r2SCAN gives an O atom (bonded to 1 In, 1 Ga and 2 Zn; 2.92 Å from the defect) at an O vacancy (charge 0; the missing O was bonded to 1 In and 2 Ga; nearest metals Ga at 1.6 Å, In at 1.7 Å, Ga at 2.5 Å, Zn at 3.0 Å and Ga at 3.5 Å) in amorphous InGaZnO4 of low density (5.53 g/cm³) (remark: such values missed their lab check; a learned potential made the glass) a ¹⁷O NMR quadrupolar coupling parameter C_Q of 2.58 MHz and a η (EFG) of 0.63.